r2SCAN run on Li2Ba2AsP in Pmmn, (010) surface finished: surface energy = 0.67 J/m²